Calculated properties

K₃Ba₂PaS₆ (No. 12) by r2SCAN + spin-orbit coupling → r2SCAN band gap with spin-orbit coupling 2.18 eV
C6H14N4O8S2 (Cc) by r2SCAN + spin-orbit coupling → r2SCAN band gap with spin-orbit coupling 3.82 eV
K₂NaMgBr₅ (No. 36) by r2SCAN + spin-orbit coupling → r2SCAN band gap with spin-orbit coupling 4.50 eV
C13H13FN2OS (P-1) by r2SCAN + spin-orbit coupling → r2SCAN band gap with spin-orbit coupling 2.78 eV
LiBi₃O₄Cl₂ (No. 38) by r2SCAN + spin-orbit coupling → r2SCAN band gap with spin-orbit coupling 2.63 eV
Tl2YAcSe4 (P2/m) by r2SCAN + spin-orbit coupling → r2SCAN band gap with spin-orbit coupling 1.60 eV
ABW-type LiZnPO₄·H₂O by r2SCAN + spin-orbit coupling → r2SCAN band gap with spin-orbit coupling 4.89 eV
Rb₂MgO₂ (No. 72) by r2SCAN + spin-orbit coupling → r2SCAN band gap with spin-orbit coupling 3.18 eV
KCdPS4 (P21/m) by r2SCAN + spin-orbit coupling → r2SCAN band gap with spin-orbit coupling 2.46 eV
TlSrYCl₆ (No. 163) by r2SCAN + spin-orbit coupling → r2SCAN band gap with spin-orbit coupling 4.43 eV
Ge₂SiO₆ (No. 72) by r2SCAN + spin-orbit coupling → r2SCAN band gap with spin-orbit coupling 4.66 eV
C₁₀H₂₂N₄S₂ (No. 14) by r2SCAN + spin-orbit coupling → r2SCAN band gap with spin-orbit coupling 5.14 eV
K₂PtSe₂ (No. 71) by r2SCAN + spin-orbit coupling → r2SCAN band gap with spin-orbit coupling 1.20 eV
Cs₂AgF₃ (No. 15) by r2SCAN + spin-orbit coupling → r2SCAN band gap with spin-orbit coupling 3.06 eV
Cs₂PoBr₂Cl₄ (No. 139) by r2SCAN + spin-orbit coupling → r2SCAN band gap with spin-orbit coupling 2.14 eV
La₅AcN₆ (No. 12) by r2SCAN + spin-orbit coupling → r2SCAN band gap with spin-orbit coupling 0.00 eV
BaY₂TiN₄ (No. 63) by r2SCAN + spin-orbit coupling → r2SCAN band gap with spin-orbit coupling 1.63 eV
Hg₂SiO₄ (No. 70) by r2SCAN + spin-orbit coupling → r2SCAN band gap with spin-orbit coupling 1.87 eV
C8H4ClNO2 (Pna21) by r2SCAN + spin-orbit coupling → r2SCAN band gap with spin-orbit coupling 1.84 eV
Cs₂BeGeSe₄ (No. 70) by r2SCAN + spin-orbit coupling → r2SCAN band gap with spin-orbit coupling 2.28 eV
SrCaMgF6 (P-31c) by r2SCAN + spin-orbit coupling → r2SCAN band gap with spin-orbit coupling 7.67 eV
BaWS₄ (No. 88) by r2SCAN + spin-orbit coupling → r2SCAN band gap with spin-orbit coupling 1.74 eV
C₁₄H₁₁O₄Rb (No. 15) by r2SCAN + spin-orbit coupling → r2SCAN band gap with spin-orbit coupling 3.87 eV
CaPd2F6 (C2/c) by r2SCAN + spin-orbit coupling → r2SCAN band gap with spin-orbit coupling 0.97 eV
BaBeO₂ (No. 152) by r2SCAN + spin-orbit coupling → r2SCAN band gap with spin-orbit coupling 4.72 eV
C₇H₈N₂OS (No. 14) by r2SCAN + spin-orbit coupling → r2SCAN band gap with spin-orbit coupling 3.65 eV
Rb₂AsBr₅ (No. 107) by r2SCAN + spin-orbit coupling → r2SCAN band gap with spin-orbit coupling 2.74 eV
ZnWO₄ (No. 14) by r2SCAN + spin-orbit coupling → r2SCAN band gap with spin-orbit coupling 1.08 eV
Tl₂AgCaCl₅ (No. 36) by r2SCAN + spin-orbit coupling → r2SCAN band gap with spin-orbit coupling 3.10 eV
Rb₃NaZn₂F₈ (No. 164) by r2SCAN + spin-orbit coupling → r2SCAN band gap with spin-orbit coupling 5.57 eV
Na3Th2NpN6 (C2/m) by r2SCAN + spin-orbit coupling → r2SCAN band gap with spin-orbit coupling 0.69 eV
Rb2CaZn2O4 (C2/m) by r2SCAN + spin-orbit coupling → r2SCAN band gap with spin-orbit coupling 2.54 eV